Computed values

Crystal & Space group & Method & Result \\
\hline
Fe5W4Ge & P4/mmm & TPSS & N(E) within ~0.2 eV of EF 0.749 states/eV per atom; spin polarisation in the vicinity of the Fermi level 60.61 %; maximum atom-resolved spin moment 1.852 μ_B \\
Ni2SrSb2 & I4/mmm & HSE06 & computed VBM–CBM gap 0.00 eV \\